DFT results

Calculations on Ca3 Cr2 O14 Si4 in C2/c, #15 with r²SCAN yield a modulus of elasticity in shear of 53 GPa and a tensile modulus of 137 GPa.
With r²SCAN, we obtain for Be1 Ca1 Cd2 O4 in I-42m, #121 a net magnetization of 0.00 μB/atom.